HSE06 predicts that magnesium incorporated on the scandium sublattice in cubic Sc$_2$O$_3$ (Ia$\bar{3}$) (Sc sublattice position coordinated by 6 O atoms, mean separation 2.12 Å, total spin magnetization 1 μB (charge state 0), 0 μB (charge state -1), metastable state of the -1 defect) (remark: the same atoms are lower as another defect; from an extrapolated curve; such values missed their lab check) has a relaxation energy (charge 0, from the geometry of charge -1) of 1.00 eV and a Huang Rhys factor (charge 0, from the geometry of charge -1) of 21.